compound & case & functional & remark & electric quadrupole coupling constant C_Q of the O-17 nucleus [MHz] & EFG asymmetry parameter η \\
\hline
non-crystalline InGaZnO4 formed by cooling at 270 kelvin per picosecond & O atom (bonded to 2 Ga and 1 Zn; 3.32 Å from the defect) at an O vacancy holding two H (charge +2; as one H on metal and a hydroxyl; the missing O was bonded to 2 In and 2 Ga; nearest metals Ga at 1.8 Å, In at 2.0 Å, Ga at 2.4 Å, In at 2.6 Å and In at 3.7 Å) & DFT-r2SCAN & such values missed their lab check; a learned potential made the glass & 5.13 & 0.60 \\